Computed values

MgPt₂Ga (P4/mmm, tetragonal), Ni(Pt), 1 in 16; DFT (r2SCAN); lattice parameter a: 4.051 angstrom; lattice parameter c: 3.610 angstrom; ⟨d⟩ from the doped site to its 12 NNs: 2.730 angstrom; volumetric strain based on volume per atom: -0.810 %
NaSnF₂Br(010) (P2₁/m, monoclinic), 4.0 Å film; hybrid DFT (HSE06) (remark: doubtful: it includes the strain energy of another functional's geometry); surface energy γ: 0.10 J/m2
ZnAl₂Se₄ (I-42m, tetragonal), Sn(Al), 1 in 10; GAM; substitution energy: 0.64 eV
NbAu₂ (P6/mmm, hexagonal), Si(Au), 1 in 18; PET-OMat-S (machine-learned potential); substitution energy: -0.03 eV
Al3BP2As2 (Pmm2), neutral P-on-B antisite, 72-atom cell, from the pure elements; r2SCAN+D4 (remark: doubtful); E_form: 0.32 eV
Fe₃Ni₁₃ (P-6m2, hexagonal), Co(Ni) (next to 12 Ni), 1 in 39; DFT (r2SCAN); near-Fermi-level density of states (DOS, window half-width ≈ 0.4 eV): 0.779 states/eV per atom; spin polarization around the Fermi energy: -63.59 %; net spin magnetisation per cell: 55.85 Bohr magnetons; maximum spin magnetic moment on a single atom: 3.111 Bohr magnetons
LaYAgZn (F-43m, cubic), Li(Ag), 1 in 8; DFT (r2SCAN); substitution energy: 0.55 eV
PdHgRh₂O₆ (Cmmm, orthorhombic); DFT (r2SCAN); lattice parameter a: 7.164 angstrom; cell parameter along the b axis: 10.51 angstrom; lattice parameter c: 3.061 angstrom